{"compound": "WMo2Si6", "space_group": "Fmmm, #69", "system": "(001) slab, 13.6 Å film", "method": "SG4", "work function [eV]": 4.12}
{"compound": "ScCr2Ga4", "space_group": "I4/mmm", "system": "(101) surface, 7.8 Å film", "method": "PBEsol", "remark": "doubtful", "work function [eV]": 4.74}